LiO2Sb [R-3m]; GW (G₀W₀@PBE); calculated electronic band gap: 1.09 eV
Ni4Pt [R-3m]; rVV10; calculated electronic band gap: 0.00 eV
PbAl2HfO6 [P4/mmm], at 6 GPa; DFT (PBE); calculated electronic band gap: 2.23 eV
SiGe [Pmma]; PW91; calculated electronic band gap: 0.40 eV [measured: Si0.5Ge0.5 (alloy, amorphous): optical gap = 1.43 eV (film, hydrogenated a-Si,Ge:H, about 50 at.% Ge, magnetron sputtered, Tauc plot)]
Al2AsP [P3m1], shear strain of +3.6% between the [0001] and [1-100] directions; hybrid DFT (HSE06); calculated electronic band gap: 2.31 eV
BiGeMg10 [C2], +2.4% biaxial strain in (001), no Poisson relaxation; DFT (LDA); calculated electronic band gap: 0.00 eV
MnNb [R-3m], shear strain of +3% between the [1-100] and [0001] directions; DFT (LDA); calculated electronic band gap: 0.00 eV
HfZrSi2O8 [I-4m2]; LDA+U; calculated electronic band gap: 4.58 eV